Compound & System & Theory & Remark & Result \\
\hline
interstitial hydrogen in an m-ZrO2(010) stack contacted on both sides by TiN(001) electrodes, with an O excess of 5.5 nm⁻² & at interface 1, 2.0 Å away from the last atomic plane of the electrode, 9.2×10¹³ cm⁻² & HSE & one site in one model; not checked against measurements & E_f(EF,electrode) relative to molecular H2 0.01 eV \\
La substituting for Hf in a TiN(111)/monoclinic HfO2(001)/TiN(111) stack & 2.7 Å from the electrode's outer plane at interface 1, at a site bonded to 6 O, 6.3×10¹³ per cm² & LAK & one site in one model; not checked against measurements & formation energy E_form at the metal electrode's Fermi level (chemical potentials from dhcp La and hcp Hf) 0.21 eV \\
interstitial F in a stack of orthorhombic Hf0.5Zr0.5O2 between TiN(111) electrodes & at interface 1, 1.1 Å away from the last atomic plane of the electrode, 6.3×10¹³ cm⁻² & HSE & one site in one model; run without spin; not checked against measurements & E_f(EF,electrode) relative to molecular F2 -4.53 eV \\
interstitial O in an Mo(110)-electroded amorphous SiO2 stack with an areal O excess of 1.8 nm⁻² & 7.3 Å from the outermost electrode plane at interface 1, in a-SiO2, 8.9×10¹³ cm⁻² & r²SCAN & one site in one model; includes another atom's leaving its site; only metastable here; includes a wider rearrangement of the stack; a lone defect's would differ; only one void was searched; not checked against measurements & E_f(EF,electrode) relative to molecular O2 0.02 eV \\
N replacing O in the Ti3AlC(001)/m-HfO2(001)/Ti3AlC(001) MIM stack & in m-HfO2, 8.7 Å from the outermost atomic plane of the electrode at interface 1, coordinated by 3 Hf, 7.5×10¹³ cm⁻² & r²SCAN & one site in one model; not checked against measurements & E^f at EF of the metal electrode, vs. N2 and O2 molecules 2.90 eV \\
La_Hf substitution in the W(110)/amorphous HfO2/W(110) sandwich containing 6.2 extra O per nm² & 2.7 Å from the electrode's outer plane at interface 1, at a site bonded to 7 O, 8.8×10¹³ per cm² & LAK & one site in one model; includes a wider rearrangement of the stack; not checked against measurements & formation energy E_form at the metal electrode's Fermi level (chemical potentials from dhcp La and hcp Hf) 0.21 eV \\
extra O atom at an interstitial site in a stack of monoclinic HfO2(010) between Mo(110) electrodes & at interface 2, 1.4 Å away from the last atomic plane of the electrode, 9.4×10¹³ cm⁻² & LAK & one site in one model; not checked against measurements & E_f(EF,electrode) relative to molecular O2 -4.93 eV \\
O on N's site in a stack of amorphous HfO2 and amorphous SiO2 between TiN(001) electrodes with 1.7 more O per nm² & 4.2 Å inside the electrode from interface 1 (with the amorphous HfO2), at a site bonded to 6 Ti, 8.6×10¹³ per cm² & r²SCAN & one site in one model; not checked against measurements & E^f at EF of the metal electrode, vs. O2 and N2 molecules -1.64 eV \\
H_i in a supercell of amorphous HfO2 between TaN(001) electrode slabs & 7.7 Å from the outermost electrode plane at interface 1, in a-HfO2, 8.0×10¹³ cm⁻² & HSE & one site in one model; far spins add noise; only one void was searched; not checked against measurements & E_f(EF,electrode) relative to molecular H2 0.39 eV \\